DFT results

monoclinic VWSi4 (C2/m, monoclinic); DFT (r2SCAN); mean Bader basin volume (V): 9.6 Å³; mean Bader basin volume (W): 15.2 Å³; mean Bader basin volume (Si): 13.3 Å³
monoclinic Tl2LaCeS4 (P2/m, monoclinic); r2SCAN+rVV10; mean Bader basin volume (Tl): 31.2 Å³; mean Bader basin volume (La): 21.2 Å³; mean Bader basin volume (Ce): 20.6 Å³; mean Bader basin volume (S): 30.9 Å³
hexagonal ZrAgZn (P63/mmc, hexagonal); DFT (r2SCAN); mean Bader basin volume (Zr): 15.8 Å³; mean Bader basin volume (Ag): 20.9 Å³; mean Bader basin volume (Zn): 16.1 Å³
monoclinic Sc4CoTe (P21/m, monoclinic); DFT (r2SCAN); mean Bader basin volume (Sc): 14.8 Å³; mean Bader basin volume (Co): 31.2 Å³; mean Bader basin volume (Te): 37.4 Å³
triclinic C30H24CoN8O10 (P-1, triclinic); r2SCAN+rVV10; mean Bader basin volume (Co): 7.4 Å³; mean Bader basin volume (C): 9.3 Å³; mean Bader basin volume (O): 15.8 Å³; mean Bader basin volume (N): 13.7 Å³; mean Bader basin volume (H): 4.8 Å³
C9H5CrFO3 (P21/c); r2SCAN+rVV10; mean Bader basin volume (Cr): 9.0 Å³; mean Bader basin volume (H): 5.8 Å³; mean Bader basin volume (C): 10.2 Å³; mean Bader basin volume (O): 19.2 Å³; mean Bader basin volume (F): 16.0 Å³
tetragonal La2MnAuC (P4/mmm, tetragonal); DFT (r2SCAN); mean Bader basin volume (La): 22.4 Å³; mean Bader basin volume (Mn): 17.7 Å³; mean Bader basin volume (Au): 33.8 Å³; mean Bader basin volume (C): 15.5 Å³
BaSrCoWO6 (R3m); r2SCAN+U; mean Bader basin volume (Ba): 20.6 Å³; mean Bader basin volume (Sr): 16.6 Å³; mean Bader basin volume (Co): 8.8 Å³; mean Bader basin volume (W): 8.3 Å³; mean Bader basin volume (O): 12.6 Å³
orthorhombic YIrAl4 (Pmma, orthorhombic); DFT (r2SCAN); mean Bader basin volume (Y): 16.5 Å³; mean Bader basin volume (Ir): 40.1 Å³; mean Bader basin volume (Al): 13.0 Å³
ScNiRh2 (P4/mmm); DFT (r2SCAN); mean Bader basin volume (Sc): 9.2 Å³; mean Bader basin volume (Ni): 12.6 Å³; mean Bader basin volume (Rh): 17.2 Å³
monoclinic ZrAuZn3 (P21/m, monoclinic); DFT (r2SCAN); mean Bader basin volume (Zr): 15.6 Å³; mean Bader basin volume (Au): 21.4 Å³; mean Bader basin volume (Zn): 14.7 Å³
monoclinic V4Cr2Ge3C3 (C2/c, monoclinic); DFT (r2SCAN); mean Bader basin volume (V): 8.9 Å³; mean Bader basin volume (Cr): 9.3 Å³; mean Bader basin volume (Ge): 18.0 Å³; mean Bader basin volume (C): 10.6 Å³
monoclinic CuSbTe (C2/m, monoclinic); r2SCAN+rVV10; mean Bader basin volume (Cu): 15.5 Å³; mean Bader basin volume (Sb): 31.6 Å³; mean Bader basin volume (Te): 36.6 Å³
orthorhombic Sc5MgIn6 (Immm, orthorhombic); DFT (r2SCAN); mean Bader basin volume (Sc): 13.8 Å³; mean Bader basin volume (Mg): 7.6 Å³; mean Bader basin volume (In): 31.7 Å³
trigonal Rb3HCl2 (P-3m1, trigonal); r2SCAN+rVV10; mean Bader basin volume (Rb): 30.1 Å³; mean Bader basin volume (H): 23.4 Å³; mean Bader basin volume (Cl): 39.3 Å³
orthorhombic K2BaCdBi2 (Pmc21, orthorhombic); r2SCAN+rVV10; mean Bader basin volume (K): 24.9 Å³; mean Bader basin volume (Ba): 30.5 Å³; mean Bader basin volume (Cd): 29.5 Å³; mean Bader basin volume (Bi): 55.9 Å³